| compound | case | functional | result |
|---|---|---|---|
| the gas-phase ligand exchange BBr(CH3)2 + Al(CH3)3 → B(CH3)3 + Al(CH3)2Br | - | ωB97X-D3(BJ) | interatomic distance R(B-C) of the newly created bond in the first product 1.58 Å; Mayer bond index for the B-C bond formed in the first product 1.19; q$_{Hirshfeld}$(B) in product 1 0.20 e; length of the newly formed Al–Br bond in the second product 2.27 Å; MBO of the newly formed Al–Br bond in product 2 1.12; Al Hirshfeld charge (product 2) 0.55 e |
| product complex of the vapor-phase ligand redistribution In(CH$_3$)$_3$ + BBr$_3$ → In(CH$_3$)$_2$Br + BBr$_2$CH$_3$ | 2S+1 = 1 | ωB97X-D3(BJ) | r(B–C) for the bond made in the reaction 1.58 Å; Mayer bond order of the new B–C bond made by the reaction 1.28 |
| entrance-channel complex of the gas-phase WH(CH$_3$)$_5$ + BH$_3$ → WH$_2$(CH$_3$)$_4$ + BH$_2$CH$_3$ exchange reaction | 2S+1 = 1 | ωB97X-D3(BJ) | r(B–C) for the bond made in the reaction 2.75 Å; Mayer bond order of the new B–C bond made by the reaction 0.02 |
| gaseous BPhCl2⁻ | doublet, anion of: dichloro(phenyl)borane | ωB97X-D3(BJ) | B–C distance (center to ligand) 1.491 Å; B–Cl distance (center to ligand) 1.818 Å; angle C-B-Cl 123 deg; angle between two B–Cl bonds 114 deg |